DFT results

With r2SCAN, we obtain for Rb2LiBiF6 in Fm-3m, cubic a D_calc of 5.11 g/cm³, a signed distance to the hull of all other phases (positive above) of 39 meV atom⁻¹ and a cohesive energy Ec of 3.92 eV per atom.
With r2SCAN, we obtain for CdMn7O12 in Im-3 a D_calc of 5.75 g/cm³, a signed distance to the hull of all other phases (positive above) of 21 meV atom⁻¹, a cohesive energy Ec of 4.87 eV per atom and a DOS at the Fermi level of 0.13 per eV per atom.
Calculations on Cs2TlSrBr5 in Pm, monoclinic with r2SCAN yield a D_calc of 4.01 g/cm³, a signed distance to the hull of all other phases (positive above) of 43 meV atom⁻¹ and a cohesive energy Ec of 3.22 eV per atom.
With r2SCAN+rVV10, we obtain for Ni(OH)2 in R-3m, rhombohedral a D_calc of 3.99 g/cm³, a signed distance to the hull of all other phases (positive above) of 17 meV atom⁻¹ and a cohesive energy Ec of 4.17 eV per atom. When Ni(OH)2 (β, P-3m1) is measured, the density is 3.97 g/cm³.
With r2SCAN, we obtain for CaMgMn2Ge2 in P4mm, tetragonal a D_calc of 4.52 g/cm³, a cohesive energy Ec of 3.45 eV per atom and a DOS at the Fermi level of 0.172 per eV per atom.
Calculations on Ba9Sr40Zn26 in P2/m with r2SCAN yield a D_calc of 3.42 g/cm³, a signed distance to the hull of all other phases (positive above) of 11 meV atom⁻¹, a cohesive energy Ec of 1.84 eV per atom and a DOS at the Fermi level of 0.86 per eV per atom.
Calculations on WRe in Pm-3m, cubic with PBE yield a D_calc of 19.72 g/cm³, a signed distance to the hull of all other phases (positive above) of 95 meV atom⁻¹, a cohesive energy Ec of 8.02 eV per atom and a DOS at the Fermi level of 0.88 per eV per atom.
With r2SCAN+U, we obtain for Ca2CrNbO6 in P21/c a D_calc of 4.65 g/cm³ and a signed distance to the hull of all other phases (positive above) of -36 meV atom⁻¹.
Calculations on Sr2CrWO6 in I4/m, tetragonal with r2SCAN+U yield a D_calc of 6.61 g/cm³.
Calculations on ordered In0.5Ga0.5I in Pmma, orthorhombic with r2SCAN yield a D_calc of 5.11 g/cm³, a signed distance to the hull of all other phases (positive above) of 77 meV atom⁻¹ and a cohesive energy Ec of 2.35 eV per atom.
Calculations on Ru4SbTe7 in R3 with vdW-DF-cx yield a D_calc of 8.97 g/cm³, a signed distance to the hull of all other phases (positive above) of 55 meV atom⁻¹ and a DOS at the Fermi level of 0.62 per eV per atom.
With r2SCAN+rVV10, we obtain for SiHCl3 in Pnma, orthorhombic a D_calc of 1.89 g/cm³, a signed distance to the hull of all other phases (positive above) of -11 meV atom⁻¹ and a cohesive energy Ec of 3.36 eV per atom.